Simulation summary

TiN(001)/a-HfO2/TiN(001) MIM structure with 5.2 added oxygen atoms per nm², mean line of the regular O atoms 3 to 5.5 Å from the metal in the amorphous HfO2 in a stack; PBEsol on r2SCAN geometries (remark: one small model of the interface; the stack has a lower, rebuilt form); σ of the initial-state O 1s core-level shifts over atoms 0.27 eV
Ga2O3 in the amorphous phase, 108 O atoms, defect-free, quenched sample 1; r2SCAN (remark: not checked against measurements; a learned potential made the glass); rms deviation of per-atom initial-state O 1s shifts from their mean 0.37 eV; initial-state min(EB) − ⟨EB⟩ for O 1s -0.87 eV; max. initial-state O 1s BE shift (vs. the mean of these O atoms) 0.75 eV
amorphous mixed oxide of indium, gallium and zinc in the atomic proportions 1:1:4, 84 O atoms, defect-free, quenched sample 4; r2SCAN (remark: not checked against measurements; a learned potential made the glass); rms deviation of per-atom initial-state O 1s shifts from their mean 0.39 eV; initial-state min(EB) − ⟨EB⟩ for O 1s -0.64 eV; max. initial-state O 1s BE shift (vs. the mean of these O atoms) 1.42 eV
sandwich of non-crystalline SiO2 between ruthenium (0001) slabs enriched in oxygen by 1.1 atoms per nm², mean line of the regular O atoms 3 to 5.5 Å from the metal in the amorphous SiO2 in a stack; PBEsol on r2SCAN geometries (remark: one small model of the interface); σ of the initial-state O 1s core-level shifts over atoms 0.19 eV